| crystal | space group | system | method | remark | result | measured |
|---|---|---|---|---|---|---|
| Ga3AlN3Sb | Pm, monoclinic | - | r²SCAN | - | formation energy from the elements -0.42 eV atom⁻¹ | - |
| Pd2B | Pnnm, orthorhombic | +2.25% biaxial strain parallel to (001) | GAM | - | calculated bandgap energy 0.00 eV | - |
| S2As2O9 | P21/c, monoclinic | under 0.5 GPa pressure | LMBJ | - | calculated direct band gap 5.975 eV | - |
| InAl3P2As2 | Cmm2, orthorhombic | constrained to the GaAl3P2As2 lattice | DD-RSH-CAM | - | calculated bandgap energy 1.95 eV | - |
| C11H24Cl6Al2Te2 | P-1, triclinic | - | mBEEF | doubtful | me* 5.15 m_e | - |
| MoMnAs | P-43m | - | r2SCAN+rVV10 | - | DOS within ~0.4 eV of EF 0.391 states/eV per atom; relative energy vs. F-43m ordering 283.1 meV atom⁻¹ | - |
| Ta2Zr2S6TeSe | Cm, monoclinic | - | HSE | - | DOS within ~0.4 eV of EF 0.321 states/eV per atom | - |
| ScCu7O12 | Im-3 | - | r²SCAN | - | D_calc 6.092 g/cc; mean nearest-neighbour distance 1.909 Å; lattice parameter along the a axis 7.190 Å; mean Sc-site bond distance (CN = 12) 2.490 Å | - |
| CBr3F3Ge | C2/m, monoclinic | - | rVV10 | without LO-TO splitting | highest optical phonon frequency at Γ 1057 cm-1 | - |
| BaTiS4 | C2/c, monoclinic | -2% biaxial strain parallel to (100) | r²SCAN | - | strain energy per atom 5.884 meV atom⁻¹; ⟨σ∥⟩ (tension positive) -1.631 GPa | - |
| Al4InP2Sb3 | Imm2, orthorhombic | +1.5% uniaxial strain parallel to [001] | r2SCAN+rVV10 | - | harmonic average of the effective mass of holes over crystal directions 0.233 m_e | - |
| AgRuNi2C | P4/mmm, tetragonal | constrained to the MgRuNi2C lattice | MACE-MPA-0 (machine-learned potential) | - | Hill-averaged shear modulus GH 73.07 GPa; Hill-averaged Young's modulus 195.8 GPa; c11 313.6 GPa; c12 162.0 GPa; c13 126.2 GPa; c33 376.9 GPa | - |
| Pt2Co4Pd | R3m, rhombohedral | constrained to the Fe2Co4Pd lattice | GGA-PBEsol | - | mean nearest-neighbour distance 2.437 Å; mean Pt-site bond distance (CN = 12) 2.600 Å | - |
| MgZn5Se2Te4 | P3m1, trigonal | -1.2% biaxial strain parallel to (0001) | PET-OMat-S (machine-learned potential) | - | strain energy per atom 2.280 meV atom⁻¹; ⟨σ∥⟩ (tension positive) -1.088 GPa | - |
| Sr2UCu2S5 | C2/m | +2% uniaxial strain along [001] | HISS | - | net spin moment 0.20 μB/atom | - |
| Ba2As2O7 | C2/m, monoclinic | - | r²SCAN | - | harmonic average of the effective mass of holes over crystal directions 3.202 m_e | - |
| Pt3AgCu4 | Pmm2, orthorhombic | - | EAM (force field) | - | atomic volume 13.2 Å3/atom | - |
| Ba4SbTe2F | I4/mmm, tetragonal | - | GGA-PBEsol | doubtful: the gap is so narrow that the bands may be inverted | me* 0.36 m_e | - |
| 21H-SiC | - | -2% biaxial strain parallel to (0001) | GFN1-xTB (tight binding) | - | calculated direct band gap 2.772 eV | unstrained SiC (3C, F-43m): smallest direct gap 6.0 eV (298 K) |
| CaCoZn3 | Pm-3m, cubic | - | GGA-PBEsol | - | DOS within ~0.2 eV of EF 0.441 states/eV per atom | - |
| Au4In3Sn3Sb2 | R3m | -0.5% biaxial strain in the (0001) plane | PET-OMAD-S (machine-learned potential) | - | strain energy per atom 0.071 meV atom⁻¹; ⟨σ∥⟩ (tension positive) -0.125 GPa | - |
| TiNb3C2P2 | P3m1, trigonal | - | RPA@r2SCAN | - | formation energy from the elements -0.96 eV atom⁻¹ | - |
| SnBrI | Pnma | +1.5% biaxial strain in the (001) plane, other dimensions held | DD-PBE0 | - | calculated bandgap energy 3.20 eV | - |
| Te | Pnnm, orthorhombic | - | r2SCAN+D3(BJ) | - | D_calc 5.324 g/cc; mean nearest-neighbour distance 2.752 Å; lattice parameter along the a axis 4.834 Å; lattice parameter b 11.51 Å; unit-cell edge length c 17.17 Å; mean Te-site bond distance (CN = 2) 2.758 Å | Te (rhombic): density 6.24 g/cm³ (293 K) |